First-principles data

According to r2SCAN-D4//ωB97X-D3(BJ), gas-phase CH₃CH₂I activation by CoH(PF₃)₃ through oxidative addition to yield CoH(C₂H₅)I(PF₃)₃ (remark: the same calculation in ωB97M-V missed its lab check on transition metals' reaction enthalpies; a species has a lower, rearranged form; the path may end in a higher isomer of the product; a species is a high-lying singlet, not what would really form) has an enthalpy of reaction at 298 K of -126.0 kJ mol⁻¹. At the PW6B95-D3(BJ)//ωB97X-D3(BJ) level, the gas-phase ligand exchange Ir(acac)(cod) + SiH(CH3)3 → IrH(cod) + Si(CH3)3(OC(CH3)(CHC(CH3)(O))) (acac: acetylacetonate, cod: 1,5-cyclooctadiene) (remark: not checked against measurements) shows an enthalpy of reaction at 298 K of 139.2 kJ mol⁻¹. According to ωB97M-V//ωB97X-D3(BJ), the vapor-phase ligand metathesis of IrCl₃ with SiH₂Cl₂ giving IrHCl₂ and SiHCl₃ (remark: not checked against measurements; strong spin-orbit coupling is left out) has an enthalpy of reaction at 298 K of -124.5 kJ mol⁻¹, a ΔG_rxn (100 °C, 1 bar) of -122.5 kJ mol⁻¹, a ΔG_rxn (200 °C, 1 bar) of -122.3 kJ mol⁻¹, a ΔG_rxn (300 °C, 1 bar) of -122.1 kJ mol⁻¹ and a ΔG_rxn (400 °C, 1 bar) of -122.0 kJ mol⁻¹. According to PBE0-D3(BJ)//ωB97X-D3(BJ), the gas-phase oxidative addition TaHCp2 + HBr → TaH2Cp2Br (remark: the same calculation in ωB97M-V missed its lab check on transition metals' reaction enthalpies; strong spin-orbit coupling is left out) has an enthalpy of reaction at 298 K of -206.2 kJ mol⁻¹. According to r2SCAN-D4//ωB97X-D3(BJ), the gas-phase ligand exchange Ni(acac)2 + Al(CH3)2Cl → Ni(acac)Cl + Al(acac)(CH3)2 (acac: acetylacetonate) (remark: not checked against measurements; a ground state's spin is unsure) has an enthalpy of reaction at 298 K of -65.1 kJ mol⁻¹. According to CCSD(T)//ωB97X-D3(BJ), the vapor-phase ligand metathesis of NbHF₄ with BH₃ giving NbH₂F₃ and BH₂F (remark: not checked against measurements) has an enthalpy of reaction at 298 K of 25.7 kJ mol⁻¹. According to ωB97M-V//ωB97X-D3(BJ), the gas-phase reaction TaCl₅ + HBr → TaBrCl₄ + HCl (remark: this method missed its lab check on transition metals' reaction enthalpies) has an enthalpy of reaction at 298 K of 3.5 kJ mol⁻¹, a ΔG_rxn (100 °C, 1 bar) of 0.9 kJ mol⁻¹, a ΔG_rxn (200 °C, 1 bar) of 0.3 kJ mol⁻¹, a ΔG_rxn (300 °C, 1 bar) of -0.3 kJ mol⁻¹ and a ΔG_rxn (400 °C, 1 bar) of -0.9 kJ mol⁻¹. At the ωB97M-V//ωB97X-D3(BJ) level, the gas-phase ligand exchange GaH2F + BH3 → GaH3 + BH2F (remark: not checked against measurements) shows an enthalpy of reaction at 298 K of -49.0 kJ mol⁻¹, a ΔG_rxn (100 °C, 1 bar) of -48.8 kJ mol⁻¹, a ΔG_rxn (200 °C, 1 bar) of -48.6 kJ mol⁻¹, a ΔG_rxn (300 °C, 1 bar) of -48.3 kJ mol⁻¹ and a ΔG_rxn (400 °C, 1 bar) of -48.0 kJ mol⁻¹. At the r2SCAN-D4//ωB97X-D3(BJ) level, gas-phase N₂H₄ activation by Rh(CH₂CHCH₂)(CO)₂ through oxidative addition to yield Rh(CH₂CHCH₂)(NH₂)₂(CO)₂ (remark: the same calculation in ωB97M-V missed its lab check on transition metals' reaction enthalpies; a species has a lower, rearranged form) shows an enthalpy of reaction at 298 K of 11.6 kJ mol⁻¹. According to CCSD(T)//ωB97X-D3(BJ), the gas-phase insertion HfF4 + GeH2 → Hf(GeH2F)F3 (remark: the same calculation in ωB97M-V missed its lab check on transition metals' reaction enthalpies; the bond is only partly broken in the product) has an enthalpy of reaction at 298 K of -58.2 kJ mol⁻¹. According to CCSD(T)//ωB97X-D3(BJ), the gas-phase proton-transfer ligand exchange between WOF₄ and (CH₃)₂NNH₂ forming WO(CH₃N(CH₃)NH)F₃ + HF (remark: the same calculation in ωB97M-V missed its lab check on transition metals' reaction enthalpies) has an enthalpy of reaction at 298 K of -14.2 kJ mol⁻¹. According to PBE0-D3(BJ)//ωB97X-D3(BJ), the gas-phase oxidative addition Ru(tmm)(CO)2 + Cl2 → Ru(tmm)Cl2(CO)2 (tmm: trimethylenemethane) (remark: the same calculation in ωB97M-V missed its lab check on transition metals' reaction enthalpies; a species has a lower, rearranged form) has an enthalpy of reaction at 298 K of -175.8 kJ mol⁻¹. According to PW6B95-D3(BJ)//ωB97X-D3(BJ), the gas-phase insertion MoH2(EtCp)2 + SiH2 → MoH(EtCp)2(SiH3) (remark: the same calculation in ωB97M-V missed its lab check on transition metals' reaction enthalpies) has an enthalpy of reaction at 298 K of -283.5 kJ mol⁻¹. At the ωB97M-V//ωB97X-D3(BJ) level, the gas-phase ligand exchange HfH2F2 + SiH4 → HfH3F + SiH3F (remark: not checked against measurements) shows an enthalpy of reaction at 298 K of 117.7 kJ mol⁻¹, a ΔG_rxn (100 °C, 1 bar) of 114.8 kJ mol⁻¹, a ΔG_rxn (200 °C, 1 bar) of 114.1 kJ mol⁻¹, a ΔG_rxn (300 °C, 1 bar) of 113.3 kJ mol⁻¹ and a ΔG_rxn (400 °C, 1 bar) of 112.5 kJ mol⁻¹. According to PBE0-D3(BJ)//ωB97X-D3(BJ), the vapor-phase ligand metathesis of Zr(CH₃)₂F₂ with Al(CH₃)₃ giving Zr(CH₃)₃F and Al(CH₃)₂F (remark: not checked against measurements) has an enthalpy of reaction at 298 K of 34.4 kJ mol⁻¹. According to PBE0-D3(BJ)//ωB97X-D3(BJ), the gas-phase ligand exchange NbH3Cp2 + SiH2Cl2 → NbH2Cp2Cl + SiH3Cl (remark: not checked against measurements) has an enthalpy of reaction at 298 K of 16.0 kJ mol⁻¹. According to PW6B95-D3(BJ)//ωB97X-D3(BJ), the gas-phase reaction Ta(CH₃)₃Cl₂ + CH₃CH₂OH → Ta(CH₃CH₂O)(CH₃)₂Cl₂ + CH₄ (remark: the same calculation in ωB97M-V missed its lab check on transition metals' reaction enthalpies) has an enthalpy of reaction at 298 K of -181.3 kJ mol⁻¹. According to PBE0-D3(BJ)//ωB97X-D3(BJ), the gas-phase reaction Nb(CH₃)₃Cl₂ + HI → Nb(CH₃)₃ClI + HCl (remark: the same calculation in ωB97M-V missed its lab check on transition metals' reaction enthalpies) has an enthalpy of reaction at 298 K of 14.9 kJ mol⁻¹. At the PW6B95-D3(BJ)//ωB97X-D3(BJ) level, the gas-phase abstraction NbH3Cp2 + NH2 → NbH2Cp2 + NH3 (remark: the same calculation in ωB97M-V missed its lab check on transition metals' reaction enthalpies) shows an enthalpy of reaction at 298 K of -190.8 kJ mol⁻¹. At the r2SCAN-D4//ωB97X-D3(BJ) level, the gas-phase abstraction Rh(EtCp)(chd) + OH → Rh(cyclo[C(CHCH3)CHCHCHCH])(chd) + H2O (chd: 1,3-cyclohexadiene) (remark: the same calculation in ωB97M-V missed its lab check on transition metals' reaction enthalpies) shows an enthalpy of reaction at 298 K of -132.6 kJ mol⁻¹. At the PBE0-D3(BJ)//ωB97X-D3(BJ) level, the gas-phase ligand exchange via proton transfer RhF₆ + CH₃CH(CH₃)OH → Rh(CH₃CH(CH₃)O)F₅ + HF (remark: the same calculation in ωB97M-V missed its lab check on transition metals' reaction enthalpies; spin-contaminated; a ground state's spin is unsure; a species has a lower, rearranged form) shows an enthalpy of reaction at 298 K of -118.5 kJ mol⁻¹. At the r2SCAN-D4//ωB97X-D3(BJ) level, the vapor-phase ligand metathesis of MoH₂Cl₃ with BH₃ giving MoH₃Cl₂ and BH₂Cl (remark: not checked against measurements) shows an enthalpy of reaction at 298 K of 3.2 kJ mol⁻¹. According to PBE0-D3(BJ)//ωB97X-D3(BJ), the gas-phase silylation NbBr5 + SiH2Cl2 → Nb(SiHCl2)Br4 + HBr (remark: not checked against measurements; an atom bridges the metal and another atom in the product) has an enthalpy of reaction at 298 K of 79.1 kJ mol⁻¹. According to PW6B95-D3(BJ)//ωB97X-D3(BJ), the gas-phase addition of HF to WOCl₄ to form W(OH)Cl₄F (remark: not checked against measurements) has an enthalpy of reaction at 298 K of -4.3 kJ mol⁻¹. According to CCSD(T)//ωB97X-D3(BJ), the insertion channel of the gas-phase GeH₂ + AlCl₃ reaction leading to Al(GeH₂Cl)Cl₂ (remark: the bond is only partly broken in the product) has an enthalpy of reaction at 298 K of -116.3 kJ mol⁻¹. At the r2SCAN-D4//ωB97X-D3(BJ) level, gas-phase HBr activation by Rh(CH₂CHCH₂)(CO)₂ through oxidative addition to yield RhH(CH₂CHCH₂)Br(CO)₂ (remark: the same calculation in ωB97M-V missed its lab check on transition metals' reaction enthalpies; the path may end in a higher isomer of the product) shows an enthalpy of reaction at 298 K of -51.3 kJ mol⁻¹. At the PW6B95-D3(BJ)//ωB97X-D3(BJ) level, the gas-phase protolysis Pt(MeCp)(CH3)2(OH) + H2O → Pt(MeCp)(CH3)(OH)2 + CH4 (remark: the same calculation in ωB97M-V missed its lab check on transition metals' reaction enthalpies) shows an enthalpy of reaction at 298 K of 22.6 kJ mol⁻¹. At the PBE0-D3(BJ)//ωB97X-D3(BJ) level, the insertion channel of the gas-phase GeH₂ + TiI₄ reaction leading to Ti(GeH₂I)I₃ (remark: the same calculation in ωB97M-V missed its lab check on transition metals' reaction enthalpies; a species has a lower, rearranged form) shows an enthalpy of reaction at 298 K of -127.5 kJ mol⁻¹. At the PBE0-D3(BJ)//ωB97X-D3(BJ) level, the gas-phase abstraction Ir(Me-amd)(CO)2 + OH → Ir(CH3NC(CH3)NCH2)(CO)2 + H2O (Me-amd: N,N'-dimethylacetamidinate) (remark: the same calculation in ωB97M-V missed its lab check on transition metals' reaction enthalpies) shows an enthalpy of reaction at 298 K of -124.8 kJ mol⁻¹. At the PW6B95-D3(BJ)//ωB97X-D3(BJ) level, the gas-phase protolysis Hf(OH)3I + H2O → Hf(OH)4 + HI (remark: the same calculation in ωB97M-V missed its lab check on transition metals' reaction enthalpies) shows an enthalpy of reaction at 298 K of 28.6 kJ mol⁻¹. At the r2SCAN-D4//ωB97X-D3(BJ) level, the gas-phase ligand exchange Ru(CH3)Cp(CO)2 + Zn(C2H5)2 → Ru(C2H5)Cp(CO)2 + Zn(C2H5)(CH3) (remark: not checked against measurements) shows an enthalpy of reaction at 298 K of -17.1 kJ mol⁻¹. According to ωB97M-V//ωB97X-D3(BJ), the gas-phase ligand exchange via proton transfer WCl₆ + CH₃C(O)OH → W(CH₃C(O)O)Cl₅ + HCl (remark: this method missed its lab check on transition metals' reaction enthalpies) has an enthalpy of reaction at 298 K of -3.3 kJ mol⁻¹, a ΔG_rxn (100 °C, 1 bar) of -3.0 kJ mol⁻¹, a ΔG_rxn (200 °C, 1 bar) of -2.7 kJ mol⁻¹, a ΔG_rxn (300 °C, 1 bar) of -2.4 kJ mol⁻¹ and a ΔG_rxn (400 °C, 1 bar) of -2.3 kJ mol⁻¹.